DFT results

hexagonal Ag₃Pt (P6₃/mmc) | r2SCAN | shear elastic modulus: 37 GPa | E-modulus: 101 GPa
monoclinic Ti₄BaKSi₈O₂₄ (C2/m) | r2SCAN | shear elastic modulus: 38 GPa | E-modulus: 98 GPa
trigonal GeSi₅C₆ (P3m1) | r²SCAN+rVV10 | shear elastic modulus: 195 GPa | E-modulus: 453 GPa
trigonal Th₃CN₂ (P-3m1) | r2SCAN | shear elastic modulus: 88 GPa | E-modulus: 225 GPa
Na3AgGeNb2TeO12 (C2) | r2SCAN | shear elastic modulus: 55 GPa | E-modulus: 141 GPa
NaInO2 (R-3m) | r2SCAN | shear elastic modulus: 64 GPa | E-modulus: 159 GPa
pre-perovskite lead titanate (I4/m) | r²SCAN+U | shear elastic modulus: 41 GPa | E-modulus: 103 GPa [expt.: PbTiO3 (P4mm): Young's modulus = 81 GPa (298 K)]
monoclinic AlNaSi₂N₄ (Pc) | r²SCAN+rVV10 | shear elastic modulus: 112 GPa | E-modulus: 282 GPa
orthorhombic RuNi₂V₅ (Pmm2) | r2SCAN | shear elastic modulus: 90 GPa | E-modulus: 237 GPa
monoclinic La₁₃Cs₁₁N₂Se₃S₂₀ (Pm) | r2SCAN | shear elastic modulus: 21 GPa | E-modulus: 53 GPa
hexagonal PtPrSb (P6₃mc) | r2SCAN | shear elastic modulus: 39 GPa | E-modulus: 103 GPa
tetragonal SnCoW₂ (I4/mmm) | r2SCAN | shear elastic modulus: 70 GPa | E-modulus: 181 GPa
triclinic Zr₃₁CrO₁₅N₃₃ (P1) | r2SCAN | shear elastic modulus: 96 GPa | E-modulus: 250 GPa
monoclinic TiSi₃₉C₄₀ (Pm) | r2SCAN | shear elastic modulus: 192 GPa | E-modulus: 448 GPa
K4Pt3Bi2 (P-62m) | r2SCAN | shear elastic modulus: 18 GPa | E-modulus: 47 GPa
tetragonal GaIr₄Fe₂Li (I4₁/amd) | r2SCAN | shear elastic modulus: 116 GPa | E-modulus: 298 GPa
orthorhombic Be₃CsSi₅P₉ (P222₁) | r²SCAN+rVV10 | shear elastic modulus: 52 GPa | E-modulus: 129 GPa
hexagonal Mo₆C₅ (P6₃/mmc) | r2SCAN | shear elastic modulus: 167 GPa | E-modulus: 429 GPa
orthorhombic Ti₄Sr₃Cs₂O₁₁F₂ (Fmm2) | r²SCAN+rVV10 | shear elastic modulus: 40 GPa | E-modulus: 102 GPa
orthorhombic CrMnSrCsN₄ (Pbcm) | PBEsol | shear elastic modulus: 20 GPa | E-modulus: 53 GPa
CaGeOSe2 (P212121) | r²SCAN+rVV10 | shear elastic modulus: 22 GPa | E-modulus: 53 GPa
NbTe2 (R-3c) | r²SCAN+D4 | shear elastic modulus: 9 GPa | E-modulus: 25 GPa
tetragonal Co₅Ta₄Sb₅ (I-4) | r2SCAN | shear elastic modulus: 88 GPa | E-modulus: 224 GPa
rhombohedral BHS (R3m) | r²SCAN+rVV10 | shear elastic modulus: 30 GPa | E-modulus: 72 GPa
MnRh3IrGa3 (Fd-3m) | r2SCAN | shear elastic modulus: 96 GPa | E-modulus: 251 GPa
Dy4Sn3O12 (P-1) | r2SCAN | shear elastic modulus: 82 GPa | E-modulus: 212 GPa
rhombohedral CuLiO₂ (R-3m) | r²SCAN+U+rVV10 | shear elastic modulus: 85 GPa | E-modulus: 211 GPa
hexagonal LuB₃C₃ (P6₃/mcm) | r2SCAN | shear elastic modulus: 98 GPa | E-modulus: 247 GPa
triclinic Ga₂Ge₂O₇ (P-1) | r2SCAN | shear elastic modulus: 105 GPa | E-modulus: 271 GPa
rhombohedral Ni₃₈La₉ (R-3m) | r2SCAN | shear elastic modulus: 45 GPa | E-modulus: 121 GPa
orthorhombic nickel bismuthide (Pmma) | r²SCAN+rVV10 | shear elastic modulus: 25 GPa | E-modulus: 67 GPa
PbHg6Al8Te20 (P1) | r²SCAN+rVV10 | shear elastic modulus: 17 GPa | E-modulus: 43 GPa